Calculated properties

r²SCAN+rVV10 gives a Ti atom (in Cl3Ti; bonded to 3 Cl, and to 3 Ir of the surface) of the adsorbed product of the step TiCl4 → TiCl3* + Cl* on uncovered (111) face of iridium (0.98 nm⁻² coverage) (remark: the product may have lower forms) a shortest bond length Ti-Cl of 2.20 Å, a longest bond length Ti-Cl of 2.30 Å, a shortest bond length Ti-Ir (to the surface) of 2.36 Å, a longest bond length Ti-Ir (to the surface) of 2.94 Å and a height above the adsorbate-free surface's top heavy atom of 2.2 Å.